DFT results

At the r²SCAN level, tetragonal Mn1 Nb14 W1 [#123] shows a C<sub>11</sub> of 254 GPa, a C<sub>12</sub> of 129 GPa, a C<sub>13</sub> of 123 GPa, a C<sub>33</sub> of 255 GPa, a C<sub>44</sub> of 30.1 GPa and a C<sub>66</sub> of 27.2 GPa.